Calculated properties

monoclinic ordered Sn0.25Ge0.75S0.5Se0.5 in Pm, +2.4% [010] uniaxial strain | PBEsol0 | calculated band gap 2.0 eV
orthorhombic Zr2SiAs in Pmn2_1 | PET-MAD-S 1.6 (machine-learned potential) | bulk modulus 112 GPa